Task: estimate the PET-OMAD-S (machine-learned potential) result for Zn$_2$CdSe$_3$ in Imm2 (under an applied pressure of 2 GPa).
Answer: V/N 23.4 Å³/atom

Q: What does PBEsol give for CdAg$_2$GeSe$_2$S$_2$ in P1 (remark: without LO-TO splitting)?
A: The top zone-centre optical mode is 348 1/cm.

Q: What does PBEsol give for Ba$_2$N$_2$Cl in C2/c?
A: The electronic density of states near the Fermi level (within about 0.4 eV) is 0.390 states/eV per atom, the G$_H$ is 21.39 GPa, the modulus of elasticity (Hill average) is 55.08 GPa, the largest normal-mode wavenumber at the simulation cell's Brillouin-zone center is 1318 1/cm, the polycrystalline Poisson's ratio ν (Hill average) is 0.288 and the v$_L$ (polycrystal) is 3.802 km s⁻¹.

Task: estimate the r2SCAN result for InMgBa$_4$ in P4/mmm.
Answer: lattice parameter a 4.347 Å, c-axis length 15.63 Å, crystal density 3.871 g/cm3 and mean nearest-neighbour distance 3.693 Å

Task: estimate the PBEsol result for trigonal Cd3SSeTe in #156 (remark: without LO-TO splitting).
Answer: top zone-centre optical mode 208 1/cm

Q: What does HSE06 give for Zn2InNO2 in Cmc21?
A: The calculated energy gap is 1.69 eV.

Q: What does PBEsol give for TaWGe$_2$Si$_2$ in Cm (remark: without LO-TO splitting)?
A: The top zone-centre optical mode is 370 1/cm.

Q: What does PET-MAD-S 1.6+D3(BJ) (machine-learned potential) give for SrCaRuH6 in F-43m?
A: The bulk modulus B$_0$ is 58 GPa.